{"formula": "(100)-oriented tetragonal CaB2C2 surface", "sg": "#140", "case": "5.3 Å film", "xc": "GAM", "calculated electronic band gap [eV]": 1.85}
{"formula": "monoclinic Ir2Pt2Ni", "sg": "#12", "xc": "DFT-r2SCAN", "calculated electronic band gap [eV]": 0.00}
{"formula": "(11-20)-oriented trigonal GaAl2BP4 surface", "sg": "#156", "case": "7.4 Å film", "xc": "HSE03", "calculated electronic band gap [eV]": 1.97}
{"formula": "(100)-oriented monoclinic Au8Ga3Sn2 surface", "sg": "#12", "case": "13.4 Å film", "xc": "DFT-r2SCAN", "calculated electronic band gap [eV]": 0.00}